DFT results

transition-state theory on r2SCAN+rVV10 predicts that the reaction C6H12BO3* + H* → C6H13BO3 at a full inhibitor layer of pinacolborane (bound by HBpin + H* → BC6H12O2* + H2; 2.8 per nm²) on amorphous SiO2 with 4.1 OH per nm² (1.45 nm² cell) (remark: this method missed its lab check on layers' densities and losses; one patch of a glass that a learned potential made; the reference surface relaxed to a lower form; the slab has a lower form) has a log10[k_des(product) (s⁻¹)] at 250 °C of 11.3.
transition-state theory on optB88-vdW//r2SCAN+rVV10 predicts that the reaction N-[C3H7Cl2Si]* + HfCl4 → N-HfCl3* + [C3H7Cl2Si]Cl at a full inhibitor layer of trichloro(propyl)silane (bound by Si(nPr)Cl3 + H* → SiC3H7Cl2* + HCl; 2.6 per nm²), less one molecule per cell, on amorphous Si3N4, surface groups: 4.3 NH2/nm² + 4.3 NH/nm² (at a gas pressure of 10 Pa, in a 1.16 nm² simulation cell) (remark: not checked against measurements; its edge-sharing tetrahedra may be unusually reactive; one patch of a glass that a learned potential made; the slab has a lower form; with estimated vibrations) has a log10[k_des(product) (s⁻¹)] at 250 °C of 12.1.
transition-state theory on optB88-vdW//r2SCAN+rVV10 predicts that the reaction Cl* + SiHCl3 → H* + SiCl4 on Si(100)-(2×1) with two Cl per dimer, one on each dimer atom (at a gas pressure of 10 Pa, in a 1.18 nm² simulation cell) (remark: not checked against measurements) has a log10[k_des(product) (s⁻¹)] at 250 °C of 12.4.
transition-state theory on r2SCAN+rVV10 predicts that the reaction C2H2N3* + H* → triazole at a full inhibitor layer of 1,2,4-triazole (bound by triazole + OH* → C2H2N3* + H2O; 4.2 per nm²) on amorphous HfO2 with 6.7 OH per nm² (1.19 nm² cell) (remark: this method missed its lab check on layers' densities and losses; one patch of a glass that a learned potential made; other bonds change too) has a log10[k_des(product) (s⁻¹)] at 250 °C of 3.0.
transition-state theory on optB88-vdW//r2SCAN+rVV10 gives the reaction Ge-H* + SiH4 → Ge-SiH3* + H2 on dimerized (100) face of Si0.5Ge0.5 (2×1 reconstruction, every dimer atom singly H-terminated) (at a gas pressure of 10 Pa, in a 1.22 nm² simulation cell) (remark: not checked against measurements; one random arrangement of the alloy) a log10[k_des(product) (s⁻¹)] at 250 °C of 12.5.
transition-state theory on r2SCAN+rVV10 predicts that the reaction WF5* + H2 → WHF4* + HF on a-Al2O3 (7.2 OH/nm²) bearing O-WF5* from O-H* + WF6 → O-WF5* + HF (at a gas pressure of 10 Pa, in a 1.11 nm² simulation cell) (remark: not checked against measurements; one patch of a glass that a learned potential made; the precursor's own reaction is doubtful; the slab has a lower form) has a log10[k_des(product) (s⁻¹)] at 250 °C of 8.0 and a log10 of the probability of reaction per gas-surface collision at 250 °C of -18.5.